Simulation summary

compound	symmetry	system	theory	remark	ΔE vs. ferromagnetic start [meV per Cr atom]
Sr<sub>2</sub>CrNbO<sub>6</sub>	C2/m	spin-paired calculation	DFT-PBEsol	-	844.4
Cr2AlInSe6	Cm	spins alternating (001) planes	DFT-HSE06	doubtful: it includes the strain energy of another functional's geometry	2.29
Sb2CrO2S3	I4/mmm	spins alternating (101) planes	HISS	doubtful: it includes the strain energy of another functional's geometry	35.93
beta-CrPO<sub>4</sub>	Cmcm	↑↓↑↓ spin stacking of (110) planes	optB88-vdW	doubtful: it includes the strain energy of another functional's geometry	-8.08
CrPd4Au3	I4/mmm	spins alternating (110) planes	DFT-r2SCAN	doubtful: it includes the strain energy of another functional's geometry	-5.12
Ca<sub>2</sub>CrO<sub>4</sub>	I4/mmm	spin-paired calculation	RPA@r²SCAN	doubtful: it includes the strain energy of another functional's geometry	323.9
Cr<sub>2</sub>Pd<sub>3</sub>Pt<sub>3</sub>	Fmmm	↑↓↑↓ spin stacking of (010) planes	DFT-PBEsol	doubtful	119.8
CrAl2	Pnma	no spin	LAK	doubtful: it includes the strain energy of another functional's geometry	418.4
layered LiCrO<sub>2</sub>	-	↑↓↑↓ spin stacking of (11-20) planes	DFT-r2SCAN	doubtful: it includes the strain energy of another functional's geometry	-43.63
CrPt<sub>9</sub>Ag<sub>2</sub>	P4/mmm	spin-paired calculation	DFT (LDA)	doubtful: it includes the strain energy of another functional's geometry	154.9
Rb<sub>2</sub>CrCl<sub>2</sub>Br<sub>2</sub>	I4/mmm	↑↓↑↓ spin stacking of (001) planes	DFT-r2SCAN	doubtful: it includes the strain energy of another functional's geometry	-29.13
CrHfF<sub>6</sub>	I4/mmm	spin-paired calculation	LDA+U	-	4799